First-principles data

Rh(cod)Cp adsorbed on Rh(111) precovered with 10.2 H per nm², 1.57 nm² cell, cod: 1,5-cyclooctadiene; rev-vdW-DF2; shortest bond from adsorbate C to surface Rh: 2.17 Å; longest Rh-C bond length within the adsorbate: 2.40 Å; longest C-C bond length within the adsorbate: 1.54 Å